Computed values

formula; system; theory; remark; result
Co on the Si site at the Si-terminated CoSi₂(111)/Si-terminated 3C-SiC(111) coincidence interface; one antisite in an interface area of 1.10 nm², surface-cell ratio 9:13, relative rotation 13.9°, mismatch accommodated in SiC (1.5%, 1.5%); PBEsol; "the same calculation in r2SCAN missed its lab check; an idealized interface, with no sites tried inside the SiC"; change in work of separation per antisite atom from the Rice–Wang model, antisite on the CoSi₂ fracture surface, negative for embrittlement -1.13 eV
Ti substituting for Si at the metastable form of the coincidence interface of C54 TiSi2(001) with N-terminated TiN(111); one antisite atom per 1.38 nm², matched at 7:19 surface cells, rotated by 4.2°, TiN strained by -3.1% and -3.6%, with a the shortest axis and c the longest; PBEsol; "the same calculation in r2SCAN missed its lab check; an idealized interface, with no sites tried inside the TiN; the clean interface may be only metastable; the fracture surfaces are metastable; the conductor would break within itself first"; change in work of separation per antisite atom from the Rice–Wang model, antisite on the TiSi₂ fracture surface, negative for embrittlement 1.79 eV
Si substituting for Mo at the coincidence interface of tetragonal MoSi2(110) with bcc Ta(110); one antisite per 1.06 nm² of interface, 3:7 surface-cell match, rotation angle 24.7°, Ta under 1.4% and -3.1% in-plane strain; RPBE; "the same calculation in r2SCAN missed its lab check; an idealized interface, with no sites tried inside the Ta; the conductor would break within itself first"; Rice–Wang ΔW_sep per antisite atom, antisite on the Ta fracture surface, negative means embrittling -1.60 eV
Ru on the Al sublattice at the Σ7 (321)[1̄11] symmetric tilt GB of CsCl-ordered RuAl; Γ = 1/1.00 nm⁻² (antisite atoms); PBEsol; not checked against measurements; E_seg(free surface) − E_seg(interface) per antisite atom in the Rice-Wang model, with E_seg negative if bound and the surface site the one left by cleavage 0.56 eV
Ni replacing Al at the coincidence heterointerface of NiAl(110) and the Ta-terminated (0001) face of WC-prototype TaN; one antisite in an interface area of 1.51 nm², surface-cell ratio 13:20, relative rotation 16.1°, mismatch accommodated in TaN (1.5%, -0.6%); PBEsol; "the same calculation in r2SCAN missed its lab check; an idealized interface, with no sites tried inside the TaN; the conductor would break within itself first"; change in work of separation per antisite atom from the Rice–Wang model, antisite on the TaN fracture surface, negative for embrittlement 2.15 eV
Si substituting for Mo at the coincidence interface of tetragonal MoSi2(110) with Ru(0001); one antisite atom per 1.24 nm², matched at 7:19 surface cells, rotated by 4.2°, Ru strained by 1.6% and 1.3%; r2SCAN; "this method missed its lab check; an idealized interface, with no sites tried inside the Ru; a lower structure may exist; a lower, rearranged form isn't counted; the conductor would break within itself first"; "change in work of separation per antisite atom from the Rice–Wang model, antisite on the MoSi₂ fracture surface, negative for embrittlement -0.88 eV; change in the work of separation per unit area, antisite atom on the MoSi₂ fracture surface -0.11 J m-2"
Ni substituting for Si at the coincidence interface of Pnma NiSi(010) with Ta-terminated WC-type TaN(0001); one antisite in an interface area of 1.42 nm², surface-cell ratio 5:19, relative rotation 7.4°, mismatch accommodated in TaN (3.5%, -3%); PBEsol; "the same calculation in r2SCAN missed its lab check; an idealized interface, with no sites tried inside the TaN; the conductor would break within itself first"; change in work of separation per antisite atom from the Rice–Wang model, antisite on the NiSi fracture surface, negative for embrittlement 0.10 eV
cobalt substituted for silicon at the coincidence interface between silicon-terminated CoSi₂(111) and nitrogen-terminated WC-structured TaN(0001); one antisite in an interface area of 0.86 nm², surface-cell ratio 7:12, relative rotation 10.9°, mismatch accommodated in TaN (-2.2%, -2.2%); r2SCAN; "this method missed its lab check; an idealized interface, with no sites tried inside the TaN; a lower structure may exist; the clean interface may be only metastable; the conductor would break within itself first; the fracture surfaces are metastable"; "change in work of separation per antisite atom from the Rice–Wang model, antisite on the CoSi₂ fracture surface, negative for embrittlement -0.49 eV; change in the work of separation per unit area, antisite atom on the CoSi₂ fracture surface -0.09 J m-2"
Ni replacing Si at the Σ3 (111)[11̄0] symmetrical tilt grain boundary in C1 NiSi₂; Γ = 1/0.88 nm⁻² (antisite atoms); RPBE; not checked against measurements; Rice-Wang change in work of separation per antisite atom, with the antisite atom at its most stable site on either fracture surface (negative = embrittling) -0.93 eV
Al-site Ni at the [11̄0] symmetric tilt Σ3 (111) grain boundary in CsCl-type NiAl; Γ = 1/0.57 nm⁻² (antisite atoms); PBEsol; not checked against measurements; Rice-Wang change in work of separation per antisite atom, with the antisite atom at its most stable site on either fracture surface (negative = embrittling) -0.15 eV
Al replacing Sc at the coincidence heterointerface of Al₃Sc(111) and the N-terminated (0001) face of WC-prototype TaN; one antisite in an interface area of 0.87 nm², surface-cell ratio 1:4, relative rotation 0°, mismatch accommodated in TaN (-1.6%, -1.6%); r2SCAN; "this method missed its lab check; an idealized interface, with no sites tried inside the TaN; the conductor would break within itself first; the fracture surfaces are metastable"; "change in work of separation per antisite atom from the Rice–Wang model, antisite on the Al₃Sc fracture surface, negative for embrittlement 0.17 eV; change in the work of separation per unit area, antisite atom on the Al₃Sc fracture surface 0.03 J m-2"
Si substituting for Mo at the coincidence interface of tetragonal MoSi2(110) with Ti(0001); one antisite per 0.71 nm² of interface, 4:9 surface-cell match, rotation angle 0.1°, Ti under 2.8% and 2.5% in-plane strain; RPBE; "the same calculation in r2SCAN missed its lab check; an idealized interface, with no sites tried inside the Ti; a lower, rearranged form isn't counted; the conductor would break within itself first"; Rice–Wang ΔW_sep per antisite atom, antisite on the Ti fracture surface, negative means embrittling 0.18 eV
Si substituting for Co at the coincidence interface of Si-terminated CoSi2(111) with bcc Ta(110); one antisite atom per 1.22 nm², matched at 5:8 surface cells, rotated by 24.7°, Ta strained by 0.5% and -1.5%; RPBE; "the same calculation in r2SCAN missed its lab check; an idealized interface, with no sites tried inside the Ta; the conductor would break within itself first"; Rice–Wang ΔW_sep per antisite atom, antisite on the Ta fracture surface, negative means embrittling -0.75 eV
Ni substituting for Al at the coincidence interface of NiAl(110) with Si-terminated 3C-SiC(111); one antisite in an interface area of 1.16 nm², surface-cell ratio 10:14, relative rotation 10.9°, mismatch accommodated in SiC (1.4%, -0.6%); r2SCAN; "this method missed its lab check; an idealized interface, with no sites tried inside the SiC"; "change in work of separation per antisite atom from the Rice–Wang model, antisite on the NiAl fracture surface, negative for embrittlement 0.37 eV; change in the work of separation per unit area, antisite atom on the NiAl fracture surface 0.05 J m-2"
Ir-site Al at the [11̄0] symmetric tilt Σ3 (112) grain boundary in CsCl-type IrAl; Γ = 1/0.88 nm⁻² (antisite atoms); RPBE; not checked against measurements; Rice-Wang change in work of separation per antisite atom, with the antisite atom at its most stable site on either fracture surface (negative = embrittling) -1.87 eV
Al at the Sc site in the (111)-oriented Al₃Sc/TiN coincidence-lattice interface with N-terminated TiN; one antisite in an interface area of 0.87 nm², surface-cell ratio 1:4, relative rotation 0°, mismatch accommodated in TiN (-3.4%, -3.4%); PBEsol; "the same calculation in r2SCAN missed its lab check; an idealized interface, with no sites tried inside the TiN; the conductor would break within itself first"; change in work of separation per antisite atom from the Rice–Wang model, antisite on the TiN fracture surface, negative for embrittlement -1.64 eV